Calculated properties

Calculations on H-decorated O vacancy near the interface of amorphous SiO2 on amorphous InGaZnO4 (3.1 Å into the amorphous InGaZnO4 from interface 2) with HISS (remark: one site in one model; a metastable level in HSE06; the glass itself may hold the carrier; the passivant doesn't stay bonded at the defect; an unsure charge correction; its depth differs with its charge; the same calculation in HSE06 missed its lab check) yield an E(+3/+2) − EV, with EV of amorphous InGaZnO4 of 3.06 eV.

Calculations on an O vacancy with added S near the interface of amorphous HfO2 on amorphous InGaZnO4 (0.0 Å into the amorphous HfO2 from interface 1) with HSE06 (remark: one site in one model; a metastable level; includes a wider rearrangement of the stack; this method missed its lab check) yield an E(+3/+2) − EV, with EV of amorphous InGaZnO4 of 1.48 eV.